crystal, space group, case, functional, remark, defect formation energy [eV]
ordered Sc0.5Ga0.5N, #166, "neutral N monovacancy, 28-atom supercell, referenced to the pure elements", PBEsol, -, 3.32
TaSbO5, #12, "neutral Ta monovacancy, 28-atom supercell, referenced to the pure elements", LDA, doubtful: it includes the strain energy of another functional's geometry, 18.45
α-quartz GeO2, -, "neutral Ge monovacancy, supercell size: 27 atoms, chemical potential limit: Ge-rich", PBE, doubtful: it includes the strain energy of another functional's geometry, 11.27
ordered Ge0.25Si0.75, #160, "neutral interstitial Ge, +1% equibiaxial strain in (0001) ∥ cubic {111}, supercell size: 52 atoms, μ at the Si-rich limit", PBEsol, doubtful, 3.10
TaNbCN, #156, "neutral N monovacancy, 36-atom supercell, referenced to the pure elements", r2SCAN, doubtful: it includes the strain energy of another functional's geometry, 3.63
InSnPBr, R3m, "neutral P vacancy, 28-atom cell, from the pure elements", PBEsol, -, 0.43
Fe2ZnHgSb4, P-3m1, "neutral Zn-on-Sb antisite (site 3 of 4), 48-atom cell, from the pure elements", PBEsol, -, 0.68
NbWS2Se2, #187, "neutral S monovacancy, 24-atom supercell, referenced to the pure elements", revPBE, doubtful: it includes the strain energy of another functional's geometry, 3.14
ordered NbS1.5Se0.5, #187, "neutral S monovacancy (site 2 of 3), 36-atom supercell, referenced to the pure elements", PET-OMat-S (machine-learned potential), doubtful: it includes the strain energy of another functional's geometry, 2.65
cubic Laves phase Au2Pb, -, "neutral Au monovacancy, supercell size: 24 atoms, chemical potential limit: Pb-rich", r2SCAN, doubtful: it includes the strain energy of another functional's geometry, 0.72
CrB-type NiB, -, "neutral B monovacancy, supercell size: 24 atoms, chemical potential limit: B-rich", PET-OMAD-S (machine-learned potential), -, 0.22
rock salt PbTe, #225, "neutral O interstitial, supercell size: 32 atoms, chemical potential limit: Te-rich", PBE, -, -0.57
MoGe2, #62, "neutral Mo monovacancy, supercell size: 24 atoms, chemical potential limit: Mo-rich", r2SCAN, doubtful: it includes the strain energy of another functional's geometry, 2.88
ordered Si0.5Ge2.5N4, #6, "neutral Si on the Ge site (site 5 of 5), 28-atom supercell, referenced to the pure elements", PBEsol, -, -2.32
CSi3, P-4m2, "neutral Si-on-C antisite, 32-atom cell, C-rich", PET-OMat-S (machine-learned potential), -, -0.81
MoCrC2, #164, "neutral Mo on the Cr site, 36-atom supercell, referenced to the pure elements", PBEsol, -, 0.22
Co3Fe, Pm-3m, "neutral Co vacancy, 32-atom cell, Co-rich", MACE-MPA-0 (machine-learned potential), -, 1.64
YB4, #127, "neutral B monovacancy (site 1 of 3), supercell size: 40 atoms, chemical potential limit: Y-rich", PBE, -, 2.03
FeSi-type RuSi, P213, "neutral Si-on-Ru antisite, 32-atom cell, Si-rich", PBEsol, -, 0.56
AuAg3, P-6m2, "neutral Au-on-Ag antisite (next to 12 Ag), 36-atom cell, Ag-rich", PBEsol, -, -0.11
Ni2GeSi, Pmm2, "neutral H interstitial, 32-atom cell, from the pure elements", r2SCAN, doubtful: it includes the strain energy of another functional's geometry, 0.54
Sr3Zn4Sb4, C2/m, "neutral Sr vacancy (17-fold site), 33-atom cell, from the pure elements", r2SCAN, doubtful: it includes the strain energy of another functional's geometry, 1.60
hexagonal LiIO3, -, "neutral Li monovacancy, 30-atom supercell, referenced to the pure elements", PET-OMat-S (machine-learned potential), -, 4.33
BaPtSi3, #107, "neutral C interstitial, 25-atom supercell, referenced to the pure elements", PBEsol, -, 1.66
Nb2HfO6, #136, "neutral Nb monovacancy, 36-atom supercell, referenced to the pure elements", PBEsol, -, 2.07
ordered In0.75Al0.25N, #6, "neutral In on the Al site, 32-atom supercell, referenced to the pure elements", r2SCAN, -, 2.70
Ga5N2P2As, #160, "neutral P monovacancy (site 2 of 2), 40-atom supercell, referenced to the pure elements", r2SCAN, -, 2.95
Li2TaNbO6, #146, "neutral Ta on the Li site (site 1 of 2), 40-atom supercell, referenced to the pure elements", SevenNet-0 (machine-learned potential), -, 1.89
In3Ga3As5Sb, P3m1, "neutral Sb-on-Ga antisite (site 1 of 3), 48-atom cell, from the pure elements", LDA, doubtful: it includes the strain energy of another functional's geometry, 1.55
SrGa2, P6/mmm, "neutral Ga vacancy, 24-atom cell, Ga-rich", MACE-MPA-0 (machine-learned potential), -, 1.57
Nb2CN, #25, "neutral H interstitial, 32-atom supercell, referenced to the pure elements", r2SCAN, doubtful: it includes the strain energy of another functional's geometry, -0.07
cubic Ca3PCl3, -, "neutral Cl monovacancy, 28-atom supercell, referenced to the pure elements", PBE, -, 4.44